DFT results

crystal, space group, system, method, remark, result
cubic Mn₅Ge₃, Im-3m, -, r²SCAN, doubtful, orbital magnetic moment μL of the most magnetic species 0.016 μB
RhNi3, Pm-3m, -, r2SCAN+rVV10, doubtful, orbital magnetic moment μL of the most magnetic species 0.059 μB
L12 PtNi₃, Pm-3m, -, PBEsol, -, orbital magnetic moment μL of the most magnetic species 0.024 μB
cubic CrN, -, -, LDA, not the ground state, orbital magnetic moment μL of the most magnetic species -0.041 μB
tetragonal Ru₂CoAl₂, I4/mmm, -, LDA, -, orbital magnetic moment μL of the most magnetic species 0.087 μB; Voigt-Reuss-Hill Poisson ratio ν_VRH 0.282; isotropic aggregate VP 6.562 km s⁻¹; polycrystalline transverse sound velocity 3.615 km s⁻¹; ΘD (elastic) 513.4 K
Ta2NiS4, P-3m1, "sheet, 1 layer", r2SCAN+rVV10, doubtful, orbital magnetic moment μL of the most magnetic species 0.055 μB
tetragonal Fe₄NiPt₃, I4/mmm, -, PBEsol, -, orbital magnetic moment μL of the most magnetic species 0.065 μB; ΔE_mix vs. P4/mmm FePt and P4/mmm FeNi 4.858 meV atom⁻¹
orthorhombic Co₅Si₃, Cmmm, -, r²SCAN, doubtful, orbital magnetic moment μL of the most magnetic species 0.015 μB
rhombohedral NbCo₃NiAg, R3m, -, r²SCAN, doubtful, orbital magnetic moment μL of the most magnetic species 0.070 μB; ΔE_mix vs. F-43m NbCo₄Ag and F-43m NbNi₄Ag 8.682 meV atom⁻¹